| Formula | Theory | Remark | Result |
|---|---|---|---|
| In (101) on a ZrIr3 (111) substrate | r2SCAN+rVV10 | - | ideal work of separation 2.91 J m-2; shortest interatomic distance across the interface 2.76 Å; interfacial contact potential -0.823 eV |
| CaHBr (001) on a cubic CdS (100) substrate | r2SCAN+rVV10 | - | ideal work of separation 0.220 J m-2; shortest interatomic distance across the interface 3.21 Å; interface dipole (ID) -0.383 eV |
| R-3m Bi2Te3(0001) on P41212 TeO2(110) | r2SCAN+rVV10 | - | ideal work of separation 0.176 J m-2; shortest interatomic distance across the interface 3.47 Å; interface dipole (ID) -0.100 eV |
| TeO2 (100) on a rhombohedral Al2O3 (01-12) substrate | r2SCAN+rVV10 | - | ideal work of separation 0.759 J m-2; shortest interatomic distance across the interface 1.87 Å; interface dipole (ID) -0.603 eV |
| PtSi (100) on a Ti5Al2C3 (0001) substrate | r2SCAN+rVV10 | - | ideal work of separation 4.32 J m-2; shortest interatomic distance across the interface 2.39 Å; interfacial contact potential 0.323 eV |
| Ta (111) on a Ga4GeO8 (20-1) substrate | r2SCAN+rVV10 | this method failed a lab check: work of separation | ideal work of separation 2.23 J m-2 |
| AgAuF4 (100) on a Cu2CdSnS4 (001) substrate | r2SCAN+rVV10 | - | ideal work of separation 0.404 J m-2; shortest interatomic distance across the interface 2.16 Å; interface dipole (ID) 1.14 eV |
| Nb5Ge3 (110) on a Cu (110) substrate | r2SCAN+rVV10 | - | ideal work of separation 3.90 J m-2; shortest interatomic distance across the interface 2.37 Å; interfacial contact potential -0.574 eV |